GGA-PBEsol predicts that La3MgN in Pmmm (-3% biaxial strain in the (010) plane) has a calculated energy gap of 0.00 eV.